Computed values

| compound | space group | case | theory | remark | result |
|---|---|---|---|---|---|
| Ag(111)/Pca2_1-HfO2(111)/Ag(111) junction in short circuit | - | 6 cation planes thick, fcc Ag strained to fit the film, abrupt single-domain model, polarization counted from cubic fluorite | RPBE on r2SCAN+rVV10 geometries | not checked against measurements; the electrode is strained by up to 7.0%; an electrode reconstructed | out-of-plane electric field in the film (negative if it opposes the polarization) -3.9 MV/cm |
| reaction Al(N(CH3)2)3* → Al(N(CH3)2)2* + N(CH3)2* on Al-terminated RuAl(100) precovered with 1.9 Me-amd per nm² | - | 1.61 nm² cell, Me-amd: N,N'-dimethylacetamidinate | harmonic transition-state theory on RPBE//rev-vdW-DF2 | may be too fast, as any rise to the separated fragments isn't counted | log10 of the reaction probability per collision from the gas (300 °C, if the layer doesn't block it) -15.3 |
| product complex of the gas-phase reaction Mo(N(CH3)2)4 + cyclo[NHSiH2NHSiH2] → Mo(cyclo[NSiH2NHSiH2])(N(CH3)2)3 + HN(CH3)2 | - | singlet; second reactant: a molecular model of a silazane ring of two Si; surface modeled: silicon nitride | ωB97M-V//ωB97X-D3(BJ) | not checked against measurements; a structure keeps a stray imaginary mode | enthalpy at 298 K relative to the separated reactants -41.1 kJ/mol |
| aqueous-phase ligand exchange [In(C2H4NO2)2(H2O)2]⁺ + C2H4NO2⁻ → [In(C2H4NO2)3] + 2 H2O | - | ligand, in any protonation state: glycinate | ωB97M-V/SMD//B3LYP-D4 with 12 explicit outer waters | this method missed its lab check; the method's mean absolute error on like measurements is 2.5 log units | log10 of the binding constant at 25 °C 7.1; standard Gibbs energy of reaction at 25 °C -40.6 kJ/mol |
| shorted MIM capacitor with Rh(110) electrodes and a tetragonal (P42/nmc) ZrO2(100) dielectric | - | 8 cation planes thick, clamped to the polar phase's lattice, pseudocubic indices, fourfold axis in the plane along the polar phase's long axis, fcc Rh strained to fit the film, abrupt single-domain model | PBEsol on r2SCAN+rVV10 geometries | not checked against measurements | out-of-plane electric field in the film (magnitude) 0.0 MV/cm |
| zircon-type ZrSiO4 | - | Re(Si), in the growth that favours it most, with chemical potentials relative to the elements of -0.71 eV for Re and -5.08 eV for Si | r2SCAN with HSE06 band edges | not checked against measurements | formation energy with Fermi level at valence band top (charge +3) -4.46 eV; formation energy with Fermi level at valence band top (charge +2) -2.86 eV; formation energy with Fermi level at valence band top (charge +1) -0.40 eV; formation energy with Fermi level at valence band top (charge 0) 3.40 eV; formation energy with Fermi level at valence band top (charge -1) 8.41 eV; formation energy with Fermi level at valence band top (charge -2) 13.97 eV |
| otherwise H-passivated (110) surface of Si | - | band of the twist of GeH2 bonded to Ge and Si (one mode per cell) at the reacting site after the step Ge2H6(g) → Ge2H5* + H* (at two bonded surface atoms (bare Si and bare Si)), 1.3 nm² cell | r2SCAN+rVV10 | not checked against measurements; the product may have lower forms | infrared intensity (per cell, field normal to the surface) 11 km/mol |
| amorphous oxide with a metal composition of In:Ga:Zn = 2:3:1 | - | Ga atom (bonded to 4 O; 2.97 Å from the defect) at interstitial H (charge +1; as a hydroxyl; nearest metals Ga at 2.4 Å, In at 2.5 Å, Ga at 2.5 Å, Ga at 2.8 Å and Ga at 3.0 Å) | LAK on r2SCAN geometries | such values missed their lab check; a learned potential made the glass; includes a lasting rearrangement of the glass; the sign means little, as η is near 1 | quadrupole coupling C_Q of ⁷¹Ga 7.2 MHz |
| Si44O66 model of amorphous SiOₓ with x = 1.5 | - | one Ar atom, at one cell's lowest site, centred 3.01 Å from the nearest atom of the undisturbed glass, closest contact Ar to O 3.06 Å | rev-vdW-DF2 on r2SCAN+rVV10 geometries | not checked against measurements; the glass is a bond-switching model | solution energy (from the free gas, negative if bound) -0.19 eV |
| Dy2O3 | Ia-3 | Ni on Dy's site, on the 8a site with 6 O neighbours at a mean 2.28 Å | DD-RSH-CAM | - | distance from the Ni atom to its nearest neighbour, O (charge +1) 2.09 Å; displacement of the Ni atom from the lattice site (charge +1) 0.23 Å; distance from the Ni atom to its nearest neighbour, O (charge 0) 2.04 Å; displacement of the Ni atom from the lattice site (charge 0) 0.00 Å; distance from the Ni atom to its nearest neighbour, O (charge -1) 2.19 Å; displacement of the Ni atom from the lattice site (charge -1) 0.02 Å |
| wurtzite zinc(II) oxide | P6_3mc | Ag(Zn)-N(O) pair, charge +3, spin 1/2, about Cs symmetry, nucleus: O with 4 Zn at 1.98 to 2.01 Å, 4.82 Å from the atom with the most spin | DD-PBE0 on HSE06 geometries | - | isotropic ¹⁷O hyperfine coupling a 6.20 MHz; axial ¹⁷O hyperfine coupling b (A∥ = a + 2b) 2.24 MHz; quadrupole coupling eQVzz/h of ¹⁷O 0.99 MHz; net spin on the atom (in its Voronoi cell) -0.014 electrons |
| reaction Ru(Me-amd)2(CO)2* → Ru(CH3NC(CH3)NCH2)(Me-amd)(CO)2* + H* on Ru(10-15) precovered with 10.6 B per nm² | - | 1.69 nm² cell, Me-amd: N,N'-dimethylacetamidinate | rev-vdW-DF2 | the barrier may be far too high, as the path may not begin at the reactant's lowest pose; the surface itself rearranges; the search may have missed a lower arrangement of the layer | C-H distance in the transition state (breaking bond) 1.71 Å; magnitude of the transition state's imaginary frequency (rigid slab) 247 cm-1; net Bader charge on the adsorbate in the transition state -0.27 e; zero-point correction to the forward barrier -0.14 eV |
| w-aluminium nitride | - | Ga(Al)-V(N) pair, net spin 0 μB at charge +1 and 1 μB at charge 0 | HISS | such barriers missed their lab check, and real ones can be far lower | Marcus capture barrier (electron capture at charge +1) 0.29 eV |
| reaction Rh(acac)(cod)* → Rh(CH3C(O)CHC(CH2)O)(cod)* + H* on Rh(211) precovered with 5.6 Al per nm² | - | 1.78 nm² cell, acac: acetylacetonate, cod: 1,5-cyclooctadiene | optB88-vdW//rev-vdW-DF2 | the same calculation in rev-vdW-DF2 missed its lab check on clean surfaces' barriers | energy of the transition state relative to the gas-phase reactant -2.76 eV |
| β-Si3N4(0001) with 6.0 NH2 and 6.0 NH per nm² | - | band of the Si-N stretch of NH2 bonded to Si (mixed with the motion of the slab's own bonds; the higher in wavenumber of 2 such; 3 modes per cell) at the reacting site after the step Ru(dmbd)(CO)3 → Ru(dmbd)(CO)2* + CO (dmbd = 2,3-dimethylbutadiene), 1.5 nm² cell | r2SCAN+rVV10 | such values missed their lab check in r2SCAN+rVV10; the product may have lower forms | harmonic wavenumber of the band's lowest mode 864 cm-1; harmonic wavenumber of the band's highest mode 880 cm-1 |
| amorphous oxide with a metal composition of In:Ga:Zn = 2:1:3 | - | Ga atom (bonded to 4 O; 3.44 Å from the defect) at an O vacancy (charge +2; the missing O was bonded to 2 In and 1 Zn; nearest metals Zn at 2.3 Å, In at 2.3 Å, In at 2.8 Å, In at 3.1 Å and In at 3.2 Å) | HSE06 on r2SCAN geometries | such values missed their lab check; a learned potential made the glass | quadrupole coupling C_Q of ⁷¹Ga 15.8 MHz |
| aqueous reaction with reactants CH3C(O)OOH and GeF(OH)2(GeH3) and products CH3COOH and GeF(OH)2(OGeH3) | - | undissociated molecules at 1 mol/L in pure water, no explicit solvent | ωB97M-V/SMD//B3LYP-D4 | checked against only a few measurements | Gibbs energy of reaction at 25 °C -355.6 kJ/mol; electronic energy of reaction -361.8 kJ/mol |
| GaAlAs2 (P-4m2) with Si on 3.12% of the As sites (6.8×10²⁰ cm⁻³) | - | ordered alloy, periodic array of neutral dopants, at the undoped r2SCAN lattice, no spin-orbit coupling | r2SCAN | not checked against measurements | shift on doping of the lowest level into which the conduction band edge splits 0.040 eV; spectral weight of the lowest level into which the conduction band edge splits 86 %; shift on doping of the second-lowest level into which the conduction band edge splits 0.188 eV; spectral weight of the second-lowest level into which the conduction band edge splits 11 % |
| the aqueous conversion of [Ru(C3H2O4)(OH)(H2O)4]⁻ (octahedral, singlet, ligand bound by 1 carboxyl O) to [Ru(C3H2O4)(OH)(H2O)3]⁻ (octahedral, singlet, ligand bound by 2 carboxyl O) | - | balanced by liquid water; ligand, in any protonation state: malonate | ωB97M-V/SMD//B3LYP-D4 with no outer waters | not checked against measurements | standard Gibbs energy change at 25 °C -18.3 kJ/mol |
| gas-phase protolysis Si(CH3)3(N(CH3)2) + CH3SH → Si(CH3)2(N(CH3)2)(SCH3) + CH4 | - | - | transition-state theory with Eckart tunneling on PBE0-D3(BJ)//ωB97X-D3(BJ) | the same calculation in ωB97M-V missed its lab check on rates | log10 of the rate constant in cm³ molecule⁻¹ s⁻¹ (100 °C, high-pressure limit) -41.6; log10 of the rate constant in cm³ molecule⁻¹ s⁻¹ (200 °C, high-pressure limit) -36.1; log10 of the rate constant in cm³ molecule⁻¹ s⁻¹ (300 °C, high-pressure limit) -32.5; log10 of the rate constant in cm³ molecule⁻¹ s⁻¹ (400 °C, high-pressure limit) -29.9 |
| initially bare α-Al2O3(1-102), after replacing 6.6 O per nm² by 2 F each | - | removal of one surface atom as AlF3(g), 1.22 nm² cell | RPBE//r2SCAN+rVV10 | not checked against measurements; a rebuilt layer, which a real surface needn't reach; an upper bound | removal energy (at the easiest site found, with any ligands taken from the surface) 2.64 eV |
| m-ZrO2(-111) surface, modified from bare by replacing O with 2 F (0.8 nm⁻²) | - | recoil ejection of F from the surface, kick along the outward normal to the F atom, which has 2 F-Zr bonds to the surface and lies 0.18 Å below the highest atom, 1.33 nm² cell at 0 K | r2SCAN molecular dynamics | not checked against measurements; the fragment may still share charge with the slab where its flight was stopped | outward kinetic energy left to the F once it has escaped (estimated after a recoil of 8.194 eV) 0.04 eV |
| the reaction CHOH* → HCO* + H* on Si-terminated ZrSi2(021) (axes c < a < b) | - | - | optB88-vdW//rev-vdW-DF2 | the same calculation in rev-vdW-DF2 missed its lab check | activation barrier from the adsorbed reactant 0.49 eV |
| second transition state in the aqueous cleavage of the Ge-O bond of Ge(OH)3-OSiH3 (a cluster model of SiGe's oxide) by HF | - | no further explicit waters, etchant at 1 mol/L, associative path; at this point: H transfer | ωB97M-V/SMD//B3LYP-D4 | - | Ge-O Wiberg bond order (bond to the leaving group) 0.40; intrinsic atomic orbital charge on the central Ge 1.81 e; intrinsic atomic orbital charge on the leaving O -0.94 e |